First-principles data

| crystal | space group | functional | Y 4d orbital occupancy per atom | Y 4d-band center vs. E_F (occupied states) [eV] | Fe 3d orbital occupancy per atom | Fe 3d-band center vs. E_F (occupied states) [eV] | Co 3d orbital occupancy per atom | Co 3d-band center vs. E_F (occupied states) [eV] |
|---|---|---|---|---|---|---|---|---|
| orthorhombic Y₂FeCo | Amm2 | r2SCAN | 2.1 | -1.66 | 6.8 | -2.49 | 7.9 | -1.99 |